Computed values

Crystal  Symmetry  System  Theory  Theoretical band gap [eV]
YInSi$_{2}$O$_{7}$  C2  -  PBEsol  3.64
SrCa2Si  P4/mmm  -  HSE06  0.00
SiSn  Pmma  pressure: 4 GPa  r2SCAN  0.00
NaAg$_{3}$ZrSe$_{4}$  P-43m  (111) biaxial strain, ε = +1%  M08-HX  4.32